r2SCAN with semicore states predicts that an In atom (bonded to 6 O at 2.14 to 2.27 Å) in a-InZnO (In:Zn = 2:1) (non-defective cell, melt-quench realization 6) (remark: such values missed their lab check, which had only other elements; a learned potential made the glass) has a quadrupole coupling C_Q of ¹¹⁵In of -146 MHz. LAK on r2SCAN geometries predicts that an In atom (bonded to 5 O and 1 H; to 6 O without the defect; 2.07 Å from the defect) at an O vacancy holding one H (charge +1; as H on metal; the missing O was bonded to 4 In; nearest metals In at 2.0 Å, In at 2.2 Å, In at 2.4 Å, In at 2.6 Å and In at 3.3 Å) in a-InGaO (In:Ga = 3:1) (remark: such values missed their lab check, which had only other elements; a learned potential made the glass) has a quadrupole coupling C_Q of ¹¹⁵In of 175 MHz.